DFT results

Compound & Case & Theory & Remark & Result \\
\hline
amorphous indium-zinc oxide (1:5 In:Zn) & O atom (bonded to 4 Zn at 1.91 to 2.24 Å), melt-quench model no. 4, without defects & HSE06 on r2SCAN geometries & such values missed their lab check; a learned potential made the glass & ¹⁷O C_Q 3.93 MHz \\
hydroxylated (101) face of α-cristobalite SiO$_2$ with 4.9 OH nm⁻² present as single silanols & band of the twist of CH2 bonded to C and Mo (mixed with the rock of CH3 bonded to C; one mode per cell) at the reacting site after the step O-MoCl4* + AlEt3 → O-MoEtCl3* + AlEt2Cl (earlier: MoCl5 binds at O-H and loses Cl as HCl), supercell cross-section 1.6 nm² & r2SCAN+rVV10 & such values missed their lab check in r2SCAN+rVV10; the product may have lower forms & harmonic vibrational wavenumber ν̃ 903 cm⁻¹; vibrational wavenumber in the harmonic approximation with hydrogen exchanged for deuterium 647 cm⁻¹ \\
lone Ag ad-atom on Ru(10$\bar{1}$0) & - & transition-state theory on r2SCAN+rVV10 with PBEsol's prefactor & this method missed its lab check on barriers; the slab's magnetism may be an artefact & Γ$_{hop}$ per path in the easiest direction at 25 °C 1.6e+10 s⁻¹; Γ$_{hop}$ per path in the easiest direction at 100 °C 4.7e+10 s⁻¹; Γ$_{hop}$ per path in the easiest direction at 250 °C 1.6e+11 s⁻¹ \\
wurtzite ZnO(10$\bar{1}$0) bearing 11.9 F per nm² after fluorination & C atom (bonded to O and 2 C; one of 2 alike) of intact adsorbed hexafluoroacetylacetone (enol), coverage = 0.75/nm2 & r2SCAN ΔSCF on r2SCAN+rVV10 geometries & not checked against measurements; the surface is metastable, as it has a lower form; at best metastable, as a reacted form is lower; a bond of the surface opens & initial-state part of the C 1s shift (relative to C bonded to O and 2 C in gaseous Hhfac, a mean over 2 such atoms) 1.37 eV \\
Si$_3$H$_8$* dissociating to SiH$_3$SiHSiH$_3$* + H* on Ni/Si-terminated NiSi(111) at 1.9 acac/nm² & 1.54 nm² cell, acac: acetylacetonate & r2SCAN+rVV10//rev-vdW-DF2 & not checked against measurements; an adsorbed state may be short-lived & surface reaction energy ΔE, each adsorbate in its own cell -1.42 eV \\
Zr at the Rh(111)/TaN(0001) coincidence interface with Ta-terminated WC-type TaN & interfacial solute density of one atom per 1.00 nm², 16:13 surface cells in coincidence at 13.9°, TaN side strained by 1.5% and 1.5% & r²SCAN & this method missed its lab check; an idealized interface, with no sites tried inside the TaN; the host has moments that may be an artifact; the conductor would break within itself first & Rice-Wang change in work of separation per solute atom, solute on the Rh fracture surface (negative if embrittling) -0.41 eV; change in work of separation per unit area (solute on the Rh fracture surface) -0.07 J/m^2 \\
the reaction WCl5* → WCl4* + Cl* on Si-terminated tetragonal WSi2(112) precovered with 3.2 N(CH3)2 per nm² & 1.24 nm² cell & RPBE//rev-vdW-DF2 & only an estimate, as no saddle converged & TS energy vs. gas-phase reactant 0.93 eV; change in apparent activation energy relative to the clean surface, both measured from the gas phase 2.28 eV \\
the reaction CH2CH(CH2)O* → CH2CHCH2* + O* on Ir(100) & - & harmonic transition-state theory on RPBE//rev-vdW-DF2 & - & log10 of the forward rate constant in s⁻¹ at 200 °C 7.9; log10 of the forward rate constant in s⁻¹ at 300 °C 8.9; log10 of the forward rate constant in s⁻¹ at 400 °C 9.7; log10 of the backward rate constant in site⁻¹ s⁻¹ at 300 °C and unit coverages 4.7 \\